{"formula": "clean Cu(100) surface", "case": "C atom (bonded to 3 H and N; one of 4 alike) of intact adsorbed SiMe2(NMe2)2, surface concentration Γ = 0.99 nm⁻²", "xc": "r²SCAN ΔSCF on r²SCAN+rVV10 geometries", "remark": "not checked against measurements; the hole is probably overscreened in this small cell", "C 1s CLS (reference: C bonded to 3 H and N in gaseous BDMADMS, adsorbate-free surface WF added) [eV]": -0.40, "final-state (screening) part of the C 1s shift (relative to C bonded to 3 H and N in gaseous SiMe2(NMe2)2, after adding the adsorbate-free surface's work function) [eV]": -2.23}